Computed values

Task: estimate the hybrid DFT (HSE06) result for SrLiCuO2 [No. 115].
Answer: theoretical band gap 3.29 eV

Q: What does DFT (LDA) give for Ba2AgAuAs2 [No. 187]?
A: The density of states within about 0.2 eV of the Fermi level is 0.053 states/eV per atom.

Q: What does BEEF-vdW give for PbCdOCl2(010) [No. 14] (film 18.1 angstroms in thickness)?
A: The electron affinity is 3.85 eV.

Q: What does hybrid DFT (HSE06) give for AlIn2Sb3 [No. 44]?
A: The volume is 26.4 Å³ per atom.

Q: What does HSEsol give for a neutral Cr-on-Sn antisite in CrSnO4 [I-4m2] (30-atom cell)?
A: The net spin moment of the cell is 12 μB and the largest spin moment on one atom is 1.995 μB.

Q: What does DFT (r2SCAN) give for Ag2CdSiSeTe3(010) [No. 8] (film 4.4 angstroms in thickness)?
A: The surface energy is 0.30 J/m².

Q: What does r2SCAN+D3(BJ) give for a 2D slab of Nb3Se2 [No. 139] (2-layer slab)?
A: The density of states within about 0.2 eV of the Fermi level is 0.355 states/eV per atom.

Task: estimate the DFT (r2SCAN) result for Ta2Ge(101) [No. 140] (film 6.0 angstroms in thickness).
Answer: density of states within about 0.2 eV of the Fermi level 0.842 states/eV per atom